Simulation summary

In-Ga-Zn oxide (amorphous, 3:2:1 metal atomic ratio), O atom (bonded to 2 In and 1 Ga at 1.81 to 2.13 Å), defect-free, quenched sample 4 by r2SCAN with semicore states (remark: such values missed their lab check; a learned potential made the glass) → ¹⁷O quadrupolar coupling constant C_Q 5.40 MHz
In-Ga-Zn oxide (amorphous, 10:1:1 metal atomic ratio), O atom (bonded to 4 In; 3.42 Å from the defect) at interstitial H (charge -1; as a hydroxyl; nearest metals In at 2.5 Å, In at 2.7 Å, In at 2.8 Å, Ga at 2.8 Å and Ga at 2.9 Å) by HSE06 on r2SCAN geometries (remark: such values missed their lab check; a learned potential made the glass; it may ionize in a larger cell; metals trap two of the electrons, and in HSE06 such forms are almost never as stable as charge +1) → ¹⁷O quadrupolar coupling constant C_Q 2.71 MHz
amorphous In-Ga oxide (In:Ga = 1:2), O atom (bonded to 2 In and 1 Ga; 2.77 Å from the defect) at interstitial H (charge -1; as H on metal; nearest metals Ga at 1.6 Å, Ga at 2.0 Å, Ga at 2.9 Å, Ga at 3.0 Å and In at 3.1 Å) by HSE06 on r2SCAN geometries (remark: such values missed their lab check; a learned potential made the glass; usually not the lowest form at this charge) → ¹⁷O quadrupolar coupling constant C_Q 5.22 MHz
amorphous In-Zn-O with In:Zn = 2:1, O atom (bonded to 4 In; 3.46 Å from the defect) (the lower in coupling of 2 such) at an O vacancy (charge 0; the missing O was bonded to 2 In and 1 Zn; nearest metals In at 1.5 Å, In at 1.9 Å, Zn at 2.1 Å, Zn at 3.6 Å and In at 3.6 Å) by DFT-r2SCAN (remark: such values missed their lab check; a learned potential made the glass; includes a lasting rearrangement of the glass) → ¹⁷O quadrupolar coupling constant C_Q -2.81 MHz, asymmetry ηQ of the quadrupole coupling tensor 0.47
amorphous Ga-Zn-O with Ga:Zn = 2:1, O atom (bonded to 3 Ga at 1.81 to 1.92 Å), defect-free, quenched sample 8 by r2SCAN with semicore states (remark: such values missed their lab check; a learned potential made the glass) → ¹⁷O quadrupolar coupling constant C_Q 5.96 MHz
In-Ga-Zn oxide (amorphous, 1:1:2 metal atomic ratio), O atom (neighbours Ga at 1.85 Å (which has 4 O), Zn at 1.90 Å (4 O), Ga at 1.94 Å (3 O); 3.09 Å from the defect) at an O vacancy holding one H (charge -1; as H on metal; the missing O was bonded to 1 Ga and 2 Zn; nearest metals Zn at 1.6 Å, Ga at 1.7 Å, Zn at 2.1 Å, Zn at 3.2 Å and Ga at 3.3 Å) by HSE06 on r2SCAN geometries (remark: such values missed their lab check; a learned potential made the glass; it may ionize in a larger cell; metals trap two of the electrons, and in HSE06 such forms are almost never as stable as charge +1) → ¹⁷O quadrupolar coupling constant C_Q 5.42 MHz, asymmetry ηQ of the quadrupole coupling tensor 0.52
amorphous Ga-Zn oxide (Ga:Zn = 1:2), O atom (bonded to 2 Ga and 2 Zn; 2.74 Å from the defect) at an O vacancy (charge 0; the missing O was bonded to 1 Ga and 3 Zn; nearest metals Ga at 1.4 Å, Zn at 1.6 Å, Zn at 2.2 Å, Zn at 2.3 Å and Zn at 3.2 Å) by DFT-r2SCAN (remark: such values missed their lab check; a learned potential made the glass) → ¹⁷O quadrupolar coupling constant C_Q -3.44 MHz, asymmetry ηQ of the quadrupole coupling tensor 0.46
amorphous Ga-Zn-O with Ga:Zn = 5:1, O atom (bonded to 3 Ga; 2.71 Å from the defect) at an O vacancy with one H 2.1 Å away (charge -1; as H on metal; the missing O was bonded to 3 Ga; the metals nearest to the vacant site are Ga at 1.5 Å, Ga at 1.6 Å, Ga at 2.1 Å, Ga at 3.2 Å and Zn at 3.3 Å) by LAK on r2SCAN geometries (remark: such values missed their lab check; a learned potential made the glass; metals trap two of the electrons) → ¹⁷O quadrupolar coupling constant C_Q 4.74 MHz
amorphous In-Ga-O with In:Ga = 1:1, O atom (bonded to 1 In and 2 Ga; to 2 In and 2 Ga without the defect; 2.67 Å from the defect) at an O vacancy (charge 0; the missing O was bonded to 3 In and 1 Ga; nearest metals In at 1.7 Å, Ga at 1.8 Å, In at 2.2 Å, In at 2.6 Å and Ga at 3.0 Å) by HSE06 on r2SCAN geometries (remark: such values missed their lab check; a learned potential made the glass; the sign means little, as η is near 1) → ¹⁷O quadrupolar coupling constant C_Q 4.25 MHz
amorphous In-Zn-O with In:Zn = 5:1, O atom (bonded to 3 In and 1 Zn at 1.95 to 2.19 Å), defect-free, quenched sample 5 by r2SCAN with semicore states (remark: such values missed their lab check; a learned potential made the glass) → ¹⁷O quadrupolar coupling constant C_Q -0.84 MHz
amorphous In-Ga-O with In:Ga = 3:1, O atom (bonded to 4 In; 3.30 Å from the defect) at an O vacancy (charge 0; the missing O was bonded to 3 In and 1 Ga; nearest metals In at 1.5 Å, In at 2.4 Å, Ga at 2.5 Å, In at 2.6 Å and In at 2.8 Å) by LAK on r2SCAN geometries (remark: such values missed their lab check; a learned potential made the glass; it may ionize in a larger cell; includes a lasting rearrangement of the glass) → ¹⁷O quadrupolar coupling constant C_Q 1.38 MHz
In-Ga-Zn oxide (amorphous, 1:4:1 metal atomic ratio), O atom (bonded to 3 Ga at 1.82 to 2.03 Å), defect-free, quenched sample 4 by LAK on r2SCAN geometries (remark: such values missed their lab check; a learned potential made the glass) → ¹⁷O quadrupolar coupling constant C_Q -3.95 MHz
amorphous Ga-Zn oxide (Ga:Zn = 1:5), O atom (bonded to 4 Zn at 1.98 to 2.04 Å), defect-free, quenched sample 4 by LAK on r2SCAN geometries (remark: such values missed their lab check; a learned potential made the glass) → ¹⁷O quadrupolar coupling constant C_Q -1.46 MHz
amorphous In-Ga-Zn oxide (In:Ga:Zn = 1:3:2), O atom (bonded to 2 Ga at 1.81 to 1.82 Å), defect-free, quenched sample 8 by LAK on r2SCAN geometries (remark: such values missed their lab check; a learned potential made the glass) → ¹⁷O quadrupolar coupling constant C_Q -4.47 MHz
amorphous In-Zn-O with In:Zn = 1:3, O atom (bonded to 1 In and 3 Zn; 3.53 Å from the defect) at interstitial H (charge -1; as a hydroxyl; nearest metals In at 2.4 Å, In at 2.5 Å, Zn at 2.6 Å, Zn at 2.8 Å and In at 3.0 Å) by HSE06 on r2SCAN geometries (remark: such values missed their lab check; a learned potential made the glass; it may ionize in a larger cell; metals trap two of the electrons, and in HSE06 such forms are almost never as stable as charge +1) → ¹⁷O quadrupolar coupling constant C_Q -2.07 MHz
a-InGaZnO4 (cooling rate 3 K/ps), O atom (bonded to 1 In, 1 Ga and 1 Zn at 1.83 to 2.15 Å) (the higher in coupling of 2 such), defect-free, quenched sample 6 by r2SCAN with semicore states (remark: such values missed their lab check; a learned potential made the glass) → ¹⁷O quadrupolar coupling constant C_Q 5.41 MHz